amorphous-phase Ga$_{2}$O$_{3}$, Ga atom (neighbours O at 1.85, 1.87 and 1.89 Å; nearest metal Ga at 2.86 Å; 1.81 Å from the defect) with the most spin in its sphere at an O vacancy holding one H (charge 0; as H on metal; the missing O was bonded to 3 Ga; nearest metals Ga at 1.7 Å, Ga at 1.8 Å, Ga at 2.1 Å, Ga at 3.4 Å and Ga at 3.4 Å) / LAK on r2SCAN geometries (remark: not checked against measurements; a learned potential made the glass; the isotropic part lacks core polarization; this form is never the stable one in HSE06) / isotropic ⁶⁹Ga hyperfine coupling 2622 MHz / principal ⁶⁹Ga hyperfine value (smallest in size) 2543 MHz / principal ⁶⁹Ga hyperfine value (middle in size) 2547 MHz / principal ⁶⁹Ga hyperfine value (largest in size) 2777 MHz
a-GaZnO (Ga:Zn = 5:1), Ga atom (neighbours O at 1.88, 1.89, 1.92, 2.02 and 2.30 Å; H at 1.90 Å; nearest metal Zn at 2.84 Å; 1.9 Å from the defect) at an O vacancy holding one H (charge 0; as H on metal; the missing O was bonded to 3 Ga; nearest metals Ga at 1.8 Å, Ga at 2.0 Å, Ga at 2.1 Å, Ga at 3.2 Å and Ga at 3.4 Å) / DFT-r2SCAN (remark: not checked against measurements; a learned potential made the glass; it may ionize in a larger cell; this method's Ga and In couplings were 30 to 70% too small in two measured radicals; the isotropic part lacks core polarization; this form is never the stable one in HSE06) / isotropic ⁶⁹Ga hyperfine coupling 97.0 MHz / principal ⁶⁹Ga hyperfine value (smallest in size) 92.0 MHz / principal ⁶⁹Ga hyperfine value (middle in size) 92.0 MHz / principal ⁶⁹Ga hyperfine value (largest in size) 106 MHz
InGaZnO$_{4}$ quenched into the amorphous state at 270 K ps⁻¹, Ga atom (neighbours O at 1.81, 1.87 and 1.89 Å; nearest metal In at 2.93 Å; 2.34 Å from the defect) with the most spin in its sphere at an O vacancy holding one H (charge 0; as H on metal; the missing O was bonded to 1 In, 1 Ga and 2 Zn; nearest metals Zn at 1.7 Å, In at 2.1 Å, Ga at 2.3 Å, Zn at 2.4 Å and In at 3.4 Å) / HSE06 on r2SCAN geometries (remark: not checked against measurements; a learned potential made the glass; it may ionize in a larger cell; this method's Ga and In couplings were 30 to 70% too small in two measured radicals; the isotropic part lacks core polarization; this form is never the stable one in HSE06) / isotropic ⁶⁹Ga hyperfine coupling 1466 MHz / principal ⁶⁹Ga hyperfine value (smallest in size) 1407 MHz / principal ⁶⁹Ga hyperfine value (middle in size) 1412 MHz / principal ⁶⁹Ga hyperfine value (largest in size) 1579 MHz